Computed values

[rev-vdW-DF2 with spin-orbit coupling] monolayer of SnS2 atop a polar In2Te3 monolayer isostructural with α-In2Se3, switching-induced change, dipole away from SnS2 to toward SnS2, 2×2/√3×√3R30° cell, polar layer strained (remark: not checked against measurements; rough, as the gap is nearly or fully closed): atom-averaged electrostatic potential shift, SnS2 minus polar layer = 0.251 V